Calculated properties

compound  case  theory  computed electronic band gap [eV]  lab value
zinc-blende AlN  uniaxial strain ε = +0.75% along [111]  B3PW91  4.93  unstrained AlN (zinc blende, F-43m): band gap = 5.34 eV (indirect)